Calculated properties

Si, tin-vacancy complex (Sn_Si–v_Si), charge +1, spin 1/2, about C2h symmetry, nucleus: Si with 4 Si at 2.35 to 2.36 Å, 3.89 Å from the atom with the most spin, mean of 4 alike; DD-PBE0 on HSE06 geometries (remark: sensitive to the k-mesh); integrated spin magnetization in the atom's Voronoi volume 0.019 electrons